[r2SCAN+rVV10] Ti2CoCu (P4mm): net magnetization = 0.27 μ_B/atom
[DFT-HSE06] RbAmO2F2(11-20) surface (R-3m), thickness t = 8.5 Å: net magnetization = 0.67 μ_B/atom
[DFT-r2SCAN] Mn2CoZn (P4mm): net magnetization = 1.62 μ_B/atom
[DFT-HSE06] MnPdGa2 (P4/mmm), (110) surface, 5.9 Å film: net magnetization = 0.96 μ_B/atom